With r²SCAN+rVV10, we obtain for Cs2LiBiBr6 (Fm-3m) a second-order elastic constant C11 of 37.5 GPa, a second-order elastic constant C12 of 14.0 GPa and a second-order elastic constant C44 of 11.7 GPa.